{"formula": "WSeS", "case": "sheet, +1.5% uniaxial strain along a shortest lattice vector", "xc": "Stillinger-Weber (force field)", "total energy per atom referenced to zero strain [meV per atom]": 2.511, "in-plane uniaxial stress (+ tensile, − compressive) [N/m]": 1.795}
{"formula": "ordered CdS0.5Se0.5", "sg": "P-4m2, #115", "case": "+1% uniaxial strain along [100]", "xc": "Stillinger-Weber (force field)", "total energy per atom referenced to zero strain [meV per atom]": 0.735, "uniaxial stress (+ tensile, − compressive) [GPa]": 0.886}